{"compound": "adsorbed Mo(CO)5 on Si-terminated tetragonal MoSi2(112)", "method": "rev-vdW-DF2", "shortest Mo–Si bond length between adsorbate and surface [angstrom]": 2.64, "r_max(Mo–C), adsorbate-internal bonds [angstrom]": 2.08, "r_max(C–O), adsorbate-internal bonds [angstrom]": 1.16}